Formula; Space group; Method; Remark; Mass density [g/cm3]; experimental value
CoPd₂F₉; C2; r2SCAN+U; -; 4.90; -
BaMg₂Sn₂; P4/nmm; r2SCAN meta-GGA; -; 4.81; -
K₇SrBi₂B₁₅O₃₀; R32; r2SCAN meta-GGA; -; 2.99; -
SrBi2Ta2O9; Cmc21; r2SCAN+rVV10; -; 7.35; density 8.801 g/cm³ (from XRD lattice parameters)
Zr₁₀Bi₃Sb₃; P6̄2m; r2SCAN meta-GGA; -; 8.51; -
Rb2KScF6; I4/m; r2SCAN meta-GGA; -; 3.38; -
ZnIn₄Ga₃; C2/m; r2SCAN meta-GGA; elastically unstable; 6.90; -
AgRhAsO₆; P3̄1c; r2SCAN meta-GGA; -; 6.30; -
NaPdZr2F11; C2/m; r2SCAN meta-GGA; -; 3.85; -
SrZrPd₂Sb₂; P3̄m1; r2SCAN meta-GGA; elastically unstable; 7.43; -
Y₅Si₃C; P6₃/mcm; r2SCAN meta-GGA; -; 4.49; -
ZnGa₈Al₆; P3̄; r2SCAN meta-GGA; -; 4.82; -
MnPt₂Zn₂; Cmmm; r2SCAN meta-GGA; -; 13.3; -
LaAlO₃; I4/mcm; r2SCAN meta-GGA; -; 6.52; LaAlO3 (pseudocubic perovskite, R-3c): density 6.51 g/cm³ (single crystal, 298 K)
AgNb₂O₆; P2₁/c; r2SCAN meta-GGA; -; 5.79; -
PuB₆; Pm3̄m; r2SCAN meta-GGA; -; 7.37; density 7.249 g/cm³ (cubic)
NdNiSb₂; P4/nmm; r2SCAN meta-GGA; -; 7.86; -
SrPtZnGa₂; I4̄m2; r2SCAN meta-GGA; -; 8.09; -
hexagonal YSF; -; r2SCAN meta-GGA; -; 3.92; density 3.97 g/cm³ (hexagonal β, X-ray density)
Cu2MoO4; Fddd; r2SCAN meta-GGA; -; 4.31; -
Ba₂WF₈; C2/m; r2SCAN+U; -; 5.02; -
YNi2In2; P4/nmm; r2SCAN meta-GGA; -; 7.51; -
C10H8AgN3O2; P2/c; r2SCAN+rVV10; -; 2.19; -
BaCu2SiTe4; I222; r2SCAN+rVV10; -; 5.45; -